Calculated properties

Pt3Cu2 [R-3m, rhombohedral] by r2SCAN -> density of states within about 0.2 eV of the Fermi energy 0.826 states/eV per atom, GH 70.82 GPa, isotropic Young's modulus in the Voigt–Reuss–Hill (VRH) scheme 192.4 GPa, elastic constant C11 389.3 GPa, elastic constant C12 169.4 GPa, elastic constant C13 151.9 GPa
Ca2Au3P [R-3m, rhombohedral], lattice fixed to that of Ca2Rh3P by r2SCAN -> density of states within about 0.2 eV of the Fermi energy 0.314 states/eV per atom
VRu3 [P63/mmc, hexagonal], +5.4% [0001]/[11-20] shear strain by PBEsol -> density of states within about 0.2 eV of the Fermi energy 1.329 states/eV per atom, strain energy per atom 14.22 meV/atom, shear stress component 6.343 GPa
MoNbCSi [R3m, rhombohedral], at 3 gigapascals by PBEsol -> density of states within about 0.2 eV of the Fermi energy 0.849 states/eV per atom, ⟨vF⟩ 3.661 10⁵ m/s
In2AsB2P5 [I-4m2] by HISS+SOC -> density of states within about 0.2 eV of the Fermi energy 0.404 states/eV per atom
BaAu2AlSn [P4/nmm, tetragonal], at 2 gigapascals by r2SCAN -> density of states within about 0.2 eV of the Fermi energy 0.510 states/eV per atom
Zr2CoNi3Ge3 [Amm2], +2% biaxial strain in the (001) plane, other dimensions held by PBEsol -> density of states within about 0.2 eV of the Fermi energy 0.718 states/eV per atom, strain energy per atom 14.30 meV/atom, avg. in-plane stress (+ = tension) 7.768 GPa
Sn3Ge2Si3 [P3m1], at 2 GPa by HSE06 -> density of states within about 0.2 eV of the Fermi energy 0.116 states/eV per atom
MnFeSn2 [P4/mmm, tetragonal] by LDA (remark: not the ground state) -> density of states within about 0.2 eV of the Fermi energy 1.168 states/eV per atom, ⟨vF⟩ 2.562 10⁵ m/s, spin polarisation of the electronic states near the Fermi level -41.07 %, highest spin moment of any atom 2.346 Bohr magnetons
L12 TiRh3, +5.4% [110]/[001] shear strain by PBEsol -> density of states within about 0.2 eV of the Fermi energy 0.941 states/eV per atom, ⟨vF⟩ 3.971 10⁵ m/s, strain energy per atom 23.37 meV/atom, shear stress component 10.16 GPa
RhNiAgIr3 [Amm2, orthorhombic] by vdW-DF -> density of states within about 0.2 eV of the Fermi energy 1.408 states/eV per atom
2H-tantalum disulphide, (0001)-plane biaxial strain: -0.5% by mBEEF -> density of states within about 0.2 eV of the Fermi energy 0.763 states/eV per atom
Cs2TaI6 [P-3m1, trigonal] by PBEsol -> density of states within about 0.2 eV of the Fermi energy 0.874 states/eV per atom
Mo3P2 [P4/mbm] by WC -> density of states within about 0.2 eV of the Fermi energy 0.779 states/eV per atom
NbV3Mo2Si2 [Pmm2, orthorhombic], +0.5% strain applied along the [010] axis by PBEsol -> density of states within about 0.2 eV of the Fermi energy 0.683 states/eV per atom, strain energy per atom 0.423 meV/atom, axial stress under uniaxial loading (tensile positive) 1.825 GPa
TiRu3Al5 [Imm2, orthorhombic], at 10 gigapascals by PBEsol -> density of states within about 0.2 eV of the Fermi energy 0.415 states/eV per atom